We ran rev-vdW-DF2//r2SCAN+rVV10 on the reaction O-Si(OEt)3* + NH2 → O-Si(OEt)2(OCHMe)* + NH3 (hydrogen abstraction by a radical; following O-H* + Si(OEt)4 → O-Si(OEt)3* + EtOH; the grafted Si is bonded to one O of the surface) on low-cristobalite SiO2(101) carrying 4.9 single (Q³) SiOH groups per 100 Å² (periodic cell with a 1.63 nm² cross section) (remark: not checked against measurements; no other adsorption site was searched) and found that its initial-state adsorption energy ΔE_ads (negative if energetically favourable) is -0.17 eV.
We ran RPBE//r2SCAN+rVV10 on the etch step (*Ge)2(*GeH)Ge(SH) + HBr(g) → (*Ge)2GeBr(SH) + *GeH2 (HBr breaking the Ge-Ge dimer bond) on SH,H-co-terminated Ge(100)-(2×1), one SH and one H per dimer, with same-side placement of every SH in the row (the site Ge atom begins bonded to S at 2.26 Å and to Ge at 2.45, 2.46, 2.50 Å, 1.28 nm² lateral cell) (remark: not checked against measurements) and found that its initial-state adsorption energy E_ads (negative values indicate binding) is 0.00 eV, its reaction energy with the separated reactants as the zero of energy is 0.71 eV and its energy change of reaction from isolated reactants to product, best site found is 0.35 eV.